Simulation summary

crystal, space group, theory, average Bader volume per Ba atom [Å3], average Bader volume per Ta atom [Å3], average Bader volume per O atom [Å3]
Ba2TaO4, I4/mmm, r2SCAN+rVV10, 40.2, 8.9, 15.1